Calculated properties

crystal & case & method & remark & ΔE_lasting = E(relaxed slab with Cl) + E(whatever left it, at rest) − E(untouched slab) − E(free Cl) [eV] \\
\hline
Si(100)-2×1 fully covered by F-Si-Si-F dimers & one impact of a neutral 5 eV Cl atom, at normal incidence onto a 0 K slab, aimed 0.1 Å from the highest Si, flight line 0.59 Å from F (height 1.5 Å above the top) and 0.10 Å from Si (at the top) & RPBE on r²SCAN geometries & not checked against measurements; one trajectory, not a mean & -1.60 \\